crystal; space group; system; method; avg. E_bind per interstitial Li atom [eV]; mean lithium intercalation potential [V]; volumetric swelling on lithium uptake [%]; incorporated Li content x (atoms/f.u.); calculated Eg after Li filling [eV]
monoclinic Ba₂O₄V; P2₁/c; element: Li; r2SCANh; 0.31; 0.31; 1.7; 1; 2.03